Computed values

## bare Cu(111) vs. methylated a-SiO2 as a SiOCH model (2.8 nm⁻² Si-CH3, 1.4 nm⁻² OH), initial uptake of bis(ethylcyclopentadienyl)ruthenium after the inhibitor pivalic acid (100 Pa; a layer with a one-molecule gap in each cell wherever it stays), precursor pressure at the surface 10 Pa
transition-state theory on optB88-vdW//r2SCAN+rVV10 (no better than guessing on published processes) results
remark: r2SCAN+rVV10 missed its lab check on sticking probabilities; first steps on ideal surfaces, not a film's selectivity; one patch of a glass that a learned potential made; the slab may have a lower form; this approach missed its lab check on selectivity; uptake on Cu(111) is rough; uptake on SiOCH may be too high
log10(R_Cu(111)/R_SiOCH) for uptake at 250 °C: 6.8
log10(R_Cu(111)/R_SiOCH) for uptake at 350 °C: 5.0